Calculated properties

RbAgNpCl6 in P-31c by r²SCAN+rVV10 shifted to the HSE06 gap → static index of refraction (electronic only) 1.72, high-frequency relative permittivity 2.95, index of refraction n for 589 nm light 1.76, long-wavelength birefringence 0.025, birefringence (λ = 589 nm) 0.038, V-number 18
Cs3K2TlF6 in C2/m by r²SCAN shifted to the HSE06 gap+SOC → static index of refraction (electronic only) 1.59, high-frequency relative permittivity 2.52, index of refraction n for 589 nm light 1.61, long-wavelength birefringence 0.006, birefringence (λ = 589 nm) 0.007, V-number 41
(NH4)2Nd2(CO3)(C2O4)3·2H2O in P-1 by r²SCAN+rVV10 shifted to the HSE06 gap → static index of refraction (electronic only) 1.64, high-frequency relative permittivity 2.68, index of refraction n for 589 nm light 1.65, long-wavelength birefringence 0.085, birefringence (λ = 589 nm) 0.090, V-number 52
Cs2SiIBr5 in I4mm by r²SCAN+rVV10 shifted to the HSE06 gap → static index of refraction (electronic only) 1.92, high-frequency relative permittivity 3.67, index of refraction n for 589 nm light 2.00, long-wavelength birefringence 0.044, birefringence (λ = 589 nm) 0.070, threshold energy for direct absorption of 1 per micrometer 2.59 eV
NaLi2USe4 in I4/mmm by r²SCAN shifted to the HSE06 gap → static index of refraction (electronic only) 2.66, high-frequency relative permittivity 7.05, index of refraction n for 589 nm light 3.39, long-wavelength birefringence 0.124, birefringence (λ = 589 nm) 0.522, threshold energy for direct absorption of 1 per micrometer 1.75 eV
Na3VOS3 in Pnma by r²SCAN shifted to the HSE06 gap → static index of refraction (electronic only) 2.13, high-frequency relative permittivity 4.52, index of refraction n for 589 nm light 2.31, long-wavelength birefringence 0.276, birefringence (λ = 589 nm) 0.413, V-number 6.5
KLiMnO2 in C2/m by r²SCAN+U shifted to the HSE06 gap → static index of refraction (electronic only) 1.79, high-frequency relative permittivity 3.21, index of refraction n for 589 nm light 1.83, long-wavelength birefringence 0.023, birefringence (λ = 589 nm) 0.026, V-number 25
La2AgInSe5 in Cmc21 by r²SCAN+rVV10 shifted to the HSE06 gap → static index of refraction (electronic only) 2.95, high-frequency relative permittivity 8.69, index of refraction n for 589 nm light 3.49, long-wavelength birefringence 0.054, birefringence (λ = 589 nm) 0.142, threshold energy for direct absorption of 1 per micrometer 1.96 eV
AgBiS2 in C2/c by r²SCAN shifted to the HSE06 gap+SOC → static index of refraction (electronic only) 3.37, high-frequency relative permittivity 11.3, index of refraction n for 589 nm light 4.45, long-wavelength birefringence 0.309, birefringence (λ = 589 nm) 0.594, threshold energy for direct absorption of 1 per micrometer 1.56 eV
C26H26S2 in P-1 by r²SCAN+rVV10 shifted to the HSE06 gap → static index of refraction (electronic only) 1.92, high-frequency relative permittivity 3.69, index of refraction n for 589 nm light 2.03, long-wavelength birefringence 0.579, birefringence (λ = 589 nm) 0.748, V-number 8.9
Ce2I3Cl2 in C2/m by r²SCAN+U shifted to the HSE06 gap → static index of refraction (electronic only) 2.41, high-frequency relative permittivity 5.82, index of refraction n for 589 nm light 1.91, long-wavelength birefringence 0.926, birefringence (λ = 589 nm) 0.439, threshold energy for direct absorption of 1 per micrometer 0.98 eV
NaLiSnAs2 in C2/m by r²SCAN+rVV10 shifted to the HSE06 gap → static index of refraction (electronic only) 3.26, high-frequency relative permittivity 10.6, index of refraction n for 589 nm light 3.58, long-wavelength birefringence 0.698, birefringence (λ = 589 nm) 0.555, threshold energy for direct absorption of 1 per micrometer 0.57 eV
Sr4FeRh2O9 in P321 by r²SCAN+U shifted to the HSE06 gap → static index of refraction (electronic only) 2.32, high-frequency relative permittivity 5.37, index of refraction n for 589 nm light 2.86, long-wavelength birefringence 0.589, birefringence (λ = 589 nm) 2.003, threshold energy for direct absorption of 1 per micrometer 1.42 eV
Cs2Te5 in Cmcm by r²SCAN+rVV10 shifted to the HSE06 gap → static index of refraction (electronic only) 3.20, high-frequency relative permittivity 10.2, index of refraction n for 589 nm light 3.83, long-wavelength birefringence 0.360, birefringence (λ = 589 nm) 2.155, threshold energy for direct absorption of 1 per micrometer 1.35 eV
Cu2FeI4 in I-42m by r²SCAN+U+rVV10 shifted to the HSE06 gap → static index of refraction (electronic only) 2.21, high-frequency relative permittivity 4.89, index of refraction n for 589 nm light 2.35, long-wavelength birefringence 0.012, birefringence (λ = 589 nm) 0.049, threshold energy for direct absorption of 1 per micrometer 2.53 eV
SrCaMg30O32 in P4/mmm by r²SCAN shifted to the HSE06 gap → static index of refraction (electronic only) 1.71, high-frequency relative permittivity 2.92, index of refraction n for 589 nm light 1.73, long-wavelength birefringence 0.001, birefringence (λ = 589 nm) 0.001, V-number 62
Y2MgVO6 in C2/m by r²SCAN+U shifted to the HSE06 gap → static index of refraction (electronic only) 2.06, high-frequency relative permittivity 4.24, index of refraction n for 589 nm light 2.11, long-wavelength birefringence 0.098, birefringence (λ = 589 nm) 0.114, V-number 31
Sr2SiSe4 in P21/m by r²SCAN+rVV10 shifted to the HSE06 gap → static index of refraction (electronic only) 2.31, high-frequency relative permittivity 5.34, index of refraction n for 589 nm light 2.42, long-wavelength birefringence 0.040, birefringence (λ = 589 nm) 0.040, V-number 16
CsKPdTe2 in Imm2 by r²SCAN+rVV10 shifted to the HSE06 gap → static index of refraction (electronic only) 2.59, high-frequency relative permittivity 6.73, index of refraction n for 589 nm light 3.45, long-wavelength birefringence 0.899, birefringence (λ = 589 nm) 2.201, threshold energy for direct absorption of 1 per micrometer 2.14 eV
TiBr2Cl in Amm2 by r²SCAN+U+rVV10 shifted to the HSE06 gap → static index of refraction (electronic only) 2.04, high-frequency relative permittivity 4.15, index of refraction n for 589 nm light 2.14, long-wavelength birefringence 0.194, birefringence (λ = 589 nm) 0.240, threshold energy for direct absorption of 1 per micrometer 2.51 eV
RbLaBe2F8 in R-3 by r²SCAN shifted to the HSE06 gap → static index of refraction (electronic only) 1.40, high-frequency relative permittivity 1.97, index of refraction n for 589 nm light 1.41, long-wavelength birefringence 0.000, birefringence (λ = 589 nm) 0.000, V-number 130
MgFeGa4O8 in Cm by r²SCAN+U shifted to the HSE06 gap → static index of refraction (electronic only) 1.92, high-frequency relative permittivity 3.67, index of refraction n for 589 nm light 1.96, long-wavelength birefringence 0.007, birefringence (λ = 589 nm) 0.006, threshold energy for direct absorption of 1 per micrometer 3.68 eV
MgMnCrS4 in C2/c by r²SCAN shifted to the HSE06 gap → static index of refraction (electronic only) 3.20, high-frequency relative permittivity 10.2, index of refraction n for 589 nm light 2.78, long-wavelength birefringence 0.455, birefringence (λ = 589 nm) 0.563, threshold energy for direct absorption of 1 per micrometer 0.92 eV
(NH4)2Co(SO4)2·6H2O in P21/c by r²SCAN+U+rVV10 shifted to the HSE06 gap → static index of refraction (electronic only) 1.53, high-frequency relative permittivity 2.33, index of refraction n for 589 nm light 1.53, long-wavelength birefringence 0.017, birefringence (λ = 589 nm) 0.017, V-number 79; vs observed: refractive index 1.5032 (at 589 nm, greatest principal value), size of the birefringence 0.013 (monoclinic Tutton's salt, single crystal, at 589 nm)